Computed values

rhombohedral InNiF6 in R-3, +1.5% uniaxial strain along [0001] by HSE06 hybrid DFT (remark: doubtful: the run may have ended in a false, metastable or unconverged electronic or spin state) → calculated energy gap 1.96 eV
SnPb3S3Se in R3m by HSE06 hybrid DFT → calculated energy gap 0.53 eV
rhombohedral KScTe2 in R-3m by HSE06 hybrid DFT → calculated energy gap 1.61 eV
Rb2TlInO4 in P2/m, +1% biaxial strain in the (010) plane by HSE06 hybrid DFT → calculated energy gap 2.46 eV
rhombohedral Hg2Cu3S3Te2 in R3m by WC → calculated energy gap 0.00 eV
chalcopyrite CuGaSe2, +1% biaxial strain in the (100) plane, other dimensions held by HSE06 hybrid DFT → calculated energy gap 1.28 eV [experimental value: unstrained CuGaSe2 (chalcopyrite, I-42d): band gap 1.7 eV (direct)]
monoclinic Sr2H4SeS3 in Cm, -2% uniaxial strain along [001] by PBE0 → calculated energy gap 5.01 eV
Sr2AgAuCu2Si4 in C222 by HSE06 hybrid DFT → calculated energy gap 0.00 eV
monoclinic Pb2BiSbSe5 in Cm by SCAN → calculated energy gap 0.48 eV
trigonal ordered Cd0.5Hg0.5Te in P3m1 by r2SCAN meta-GGA → calculated energy gap 0.19 eV
tetragonal ordered Hg0.25Zn0.75S in P-4m2 by HSE06@PBE → calculated energy gap 2.26 eV
Sr3GeO5 in P-43m by DD-PBE0 → calculated energy gap 5.09 eV
orthorhombic LiInS2 in Pmn21 by HSE06 hybrid DFT → calculated energy gap 2.22 eV [experimental value: LiInS2 (orthorhombic, Pna21): band gap 3.57 eV (direct)]
monoclinic Y6Al5InO18 in Cm by r2SCAN meta-GGA → calculated energy gap 3.91 eV
orthorhombic Co2ZnGe in Cmmm by HISS → calculated energy gap 0.00 eV
orthorhombic TaMoIr2 in Cmmm by AM05 → calculated energy gap 0.00 eV